{"formula": "CH3C/Rh(211)", "xc": "rev-vdW-DF2", "shortest bond from adsorbate C to surface Rh [Å]": 1.97, "C-C bond length within the adsorbate [Å]": 1.50, "C-H bond length within the adsorbate [Å]": 1.10}